{"compound": "Cs3KCl4", "space_group": "Pm-3m", "method": "PBE", "arithmetic mean of the Voigt and Reuss shear moduli [GPa]": 6.63, "Hill Young's modulus EH [GPa]": 17.06, "highest Gamma-point phonon wavenumber of the calculated cell [cm^-1]": 116.9, "E_mix (ref. KCl and CsCl, both Fm-3m) [meV atom⁻¹]": 25.04, "νH": 0.287, "polycrystalline longitudinal sound velocity [km s⁻¹]": 2.772}
{"compound": "Au2AgSn", "space_group": "P-6m2", "method": "PET-OMat-S (machine-learned potential)", "formation enthalpy [eV per atom]": -0.06}
{"compound": "Ti2RuCu", "space_group": "P4mm", "method": "PBE", "remark": "doubtful: it includes the strain energy of another functional's geometry", "formation enthalpy [eV per atom]": -0.19}
{"compound": "AlBAs2", "space_group": "No. 160", "method": "HSE03", "calculated lowest direct band-gap energy E_dir [eV]": 1.133}
{"compound": "Zr3CN2", "space_group": "No. 164", "method": "PBEsol", "average DOS within approximately ±0.2 eV of the Fermi level [states/eV per atom]": 0.298}
{"compound": "zinc-blende BeSe", "space_group": "No. 216", "system": "at 12 GPa", "method": "PBEsol", "calculated VBM–CBM gap [eV]": 2.16, "expt.": "BeSe (F-43m) at ambient pressure: band gap 4.0 eV"}
{"compound": "SiC", "space_group": "P3m1", "system": "+1% uniaxial strain along [1-100]", "method": "HSE06", "calculated VBM–CBM gap [eV]": 1.52, "expt.": "unstrained SiC (6H, P63mc): band gap 2.9 eV (298 K)"}
{"compound": "ordered Mg0.5Zn0.5Se", "space_group": "No. 156", "system": "+2% biaxial strain in the (0001) plane", "method": "PBEsol", "V/N [A^3/atom]": 24.8}